Computed values

Within hybrid DFT (HSE06), a v_Sn× center (site 2 of 3) in Sn₃Ge₇Si₂ (Cm, monoclinic) (36-atom cell, μi = μi(pure element)) (remark: doubtful: it includes the strain energy of another functional's geometry) is found to have a defect formation energy of 2.95 eV.
Within r2SCAN+SOC, a v_W× center (site 1 of 2) in NbW₂MoSe₈ (Cm, monoclinic) (24-atom cell, μi = μi(pure element)) (remark: doubtful: it includes the strain energy of another functional's geometry) is found to have a defect formation energy of 3.44 eV.
A Tl_In center in Sr₂Pt₄Zn₃In (P4̄m2, tetragonal) (on 1 of 4 sublattice sites) was studied in hybrid DFT (HSE06), where its density of states within about 0.4 eV of the Fermi level equals 0.299 states/eV per atom.
Within DFT (r2SCAN), the (112̄0) surface plane of Y₂HfN₃ (P3̄m1, trigonal) (10.0-Å-thick slab) is found to have a density of states within about 0.2 eV of the Fermi level of 0.376 states/eV per atom.